At the WC level, tetragonal Co2Cu [No. 123] (remark: doubtful: it includes the strain energy of another functional's geometry) shows an E_form of 0.90 eV/atom.